Task: estimate the DFT-PBEsol result for the band of the antisymmetric deformation of CH3 bonded to Si (2 modes per cell) at the reacting site after the step SiH3CH3(g) → SiH2CH3* + H* (at the two atoms of one dimer (bare Si and bare Ge)) on clean 2×1-reconstructed Si(001) surface (in-plane cell area of 2.4 nm²) (remark: the product may have lower forms).
Answer: intensity-weighted centroid of the harmonic frequencies 1373 cm⁻¹

Task: estimate the rev-vdW-DF2 result for the band of the O-H stretch of weakly hydrogen-bonded OH bonded to Si (one mode per cell) at the reacting site after the step O-H* + Hf(OMe)4 → O-Hf(OMe)3* + MeOH on hydroxylated α-cristobalite SiO2(101) (single silanols, 4.9 OH/nm²) (in-plane cell area of 1.6 nm²) (remark: such values missed their lab check in r2SCAN+rVV10; the product may have lower forms).
Answer: harmonic frequency 3605 cm⁻¹

Task: estimate the HSE06 at r2SCAN's lattice result for the (H_i–Be_Si) defect complex in 4H-SiC in P63mc (4H polytype, charge -1, nearly C3v symmetry, local vibrational mode: the 2nd highest of 4, mostly of atoms other than the defect's H and Be, in a phonon gap) (remark: its lab check passed, but had no case like this).
Answer: harmonic vibrational frequency 719 cm⁻¹

Task: estimate the r2SCAN+rVV10 result for a gain peak (mostly the N-H stretch of weakly hydrogen-bonded NH2 bonded to Hf and Si; the higher in wavenumber of 2 such) in the infrared difference spectrum (after less before, reacting groups only, field normal to the surface, 20 cm-1 line width) of the step N-HfCl3* + NH3 → N-HfCl2(NH2)* + HCl (earlier: HfCl4 binds at N-H and loses Cl as HCl) on β-Si3N4(0001) with 6.0 NH2 and 6.0 NH per nm² (1.5 nm² cell) (remark: such values missed their lab check in r2SCAN+rVV10; the product may have lower forms).
Answer: harmonic frequency 3518 cm⁻¹

Task: estimate the HSE06 at r2SCAN's lattice result for the (H_i–F_O) defect complex in monoclinic HfO2 (charge -2, at a 4-fold site of O, C1 symmetry, local vibrational mode: the 3rd highest of 3).
Answer: harmonic vibrational frequency 980 cm⁻¹